Calculated properties

According to OFR2, ScNb2Ru3 [P4/mmm] has a volume of 15.7 Å³/atom.